{"compound": "HfZrTi2O8", "space_group": "#8", "system": "biaxial ε∥ = -0.8%, (001) plane", "method": "DFT-PBEsol", "remark": "doubtful", "mh* (harmonic average over directions) [m_e]": 1.686}
{"compound": "Cd4ZnS5", "space_group": "#160", "method": "mBJ", "mh* (harmonic average over directions) [m_e]": 0.610}
{"compound": "CHN5O3", "space_group": "#9", "system": "-2.4% axial strain in the [001] direction", "method": "mTASK", "remark": "doubtful", "mh* (harmonic average over directions) [m_e]": 4.979}
{"compound": "Ba2CdN2", "space_group": "#139", "method": "DFT-PBEsol", "remark": "doubtful", "mh* (harmonic average over directions) [m_e]": 0.654}
{"compound": "C16H11BrO", "space_group": "P1", "method": "DFT (LDA)", "mh* (harmonic average over directions) [m_e]": 2.828}
{"compound": "bcc Ar", "space_group": "Im-3m", "method": "SCAN", "remark": "doubtful", "mh* (harmonic average over directions) [m_e]": 3.687}
{"compound": "chalcopyrite cadmium silicon diarsenide", "system": "+2% axial strain in the [001] direction", "method": "DFT-r2SCAN", "mh* (harmonic average over directions) [m_e]": 0.164, "energy relative to the unstrained structure [meV/atom]": 1.470, "uniaxial stress σ (positive in tension) [GPa]": 1.057}
{"compound": "C8H8BrNSe2", "space_group": "#4", "method": "rVV10", "remark": "doubtful", "mh* (harmonic average over directions) [m_e]": 4.308}
{"compound": "Mg7SnO8", "space_group": "#166", "method": "DFT-r2SCAN", "mh* (harmonic average over directions) [m_e]": 0.995}
{"compound": "Rb2ScSbS4", "space_group": "P2/m", "method": "DFT-HSE06", "remark": "doubtful", "mh* (harmonic average over directions) [m_e]": 0.416}
{"compound": "PbCd3SeTe3", "space_group": "#25", "system": "biaxial ε∥ = +1%, (001) plane", "method": "GLLB-SC", "remark": "doubtful", "mh* (harmonic average over directions) [m_e]": 0.900}
{"compound": "titanium orthosilicate", "space_group": "#88", "method": "revTPSS", "remark": "doubtful", "mh* (harmonic average over directions) [m_e]": 1.424}
{"compound": "BeZrIrAl", "space_group": "F-43m", "method": "DFT-PBEsol", "mh* (harmonic average over directions) [m_e]": 0.494, "G_VRH [GPa]": 57.29, "VRH Young's modulus [GPa]": 155.1, "C11 [GPa]": 215.4, "C12 [GPa]": 156.9}
{"compound": "Sr3Ge2O7", "space_group": "#139", "system": "uniaxially strained by +3% along [110], zero transverse strain", "method": "DFT-PBEsol", "mh* (harmonic average over directions) [m_e]": 1.404, "energy relative to the unstrained structure [meV/atom]": 8.549, "uniaxial stress σ (positive in tension) [GPa]": 7.642}
{"compound": "C6H4Br2O2Se", "space_group": "#7", "system": "pressure: 2 GPa", "method": "DFT (LDA)", "remark": "doubtful", "mh* (harmonic average over directions) [m_e]": 3.788}
{"compound": "Al8N7As", "space_group": "#42", "method": "DFT-HSE06", "remark": "doubtful", "mh* (harmonic average over directions) [m_e]": 0.644}
{"compound": "Cs2La2OSe3", "space_group": "#156", "method": "DFT-r2SCAN", "mh* (harmonic average over directions) [m_e]": 1.120}
{"compound": "C16H11ClO", "space_group": "#1", "system": "+2.25% axial strain in the [010] direction", "method": "r2SCAN+rVV10", "mh* (harmonic average over directions) [m_e]": 2.804, "energy relative to the unstrained structure [meV/atom]": 0.119, "uniaxial stress σ (positive in tension) [GPa]": 0.187}
{"compound": "36H-SiC", "space_group": "P3m1", "system": "+4.5% shear strain between [0001] and [11-20]", "method": "GFN1-xTB (tight binding)", "remark": "doubtful: the result may have an error that comes from the set-up or the analysis", "mh* (harmonic average over directions) [m_e]": 1.686, "experimental value": "unstrained SiC (α, P63mc): hole mass = 1 m_e (weighted average)"}
{"compound": "MgTiF6", "space_group": "Fm-3m", "method": "TASK", "remark": "doubtful", "mh* (harmonic average over directions) [m_e]": 3.230}
{"compound": "Ca2MoO5", "space_group": "#5", "method": "DFT-r2SCAN", "remark": "doubtful", "mh* (harmonic average over directions) [m_e]": 2.478}
{"compound": "Cd3Zn3S4Se2", "space_group": "#12", "method": "DFT-r2SCAN", "mh* (harmonic average over directions) [m_e]": 0.459}
{"compound": "BaAgAsO4", "space_group": "P-42c", "method": "DFT-r2SCAN", "mh* (harmonic average over directions) [m_e]": 2.154, "median photon energy hν for optical transitions [eV]": 9.516}
{"compound": "Cs2Te3", "space_group": "Cmc21", "system": "+1% uniaxial strain along [100]", "method": "AM05", "mh* (harmonic average over directions) [m_e]": 1.181}